DFT results

rev-vdW-DF2 gives SiH3N(C(CH3)(NCH3))(CH3) on Ru(10-15) an internal N-Si bond length of the adsorbate of 1.87 angstrom and a maximum Si-H bond length within the adsorbate of 1.83 angstrom.